First-principles data

We ran hybrid DFT (HSE06) on a (100) film of HfRhSi (about 13 Å thick, with Ti for the outermost Hf) and found that its work function is 3.15 eV.
We ran v2-sregTM on the (001) surface of Sc2TaNbGe2 (P-4m2) (7.4 Å film) and found that its work function is 2.61 eV.